Calculated properties

Crystal; Symmetry; System; measured; Method; Calculated Eg [eV]
cubic SrF2; Fm-3m, #225; -; -; HSE06@PBE; 8.8
WMo3SeTe7; Pm; -; -; PBEsol; 0.0
TiWAl6; C2/m, #12; -; -; MS2; 0.0
hexagonal InN; -; (10-10) biaxial strain, ε = +0.75%; unstrained InN (P63mc): band gap 0.7 eV (300 K, direct); mBJ; 0.8
TlF; Fm-3m; -; -; HSE06; 2.9
GeBiSbTe4; -; isolated sheet; -; HSE06@PBE; 1.3
GeSiO4; I-4m2, #119; -; -; HSE06@PBE; 5.3
PbSiC2; P63mc, #186; -; -; GW (G0W0 from PBE); 1.1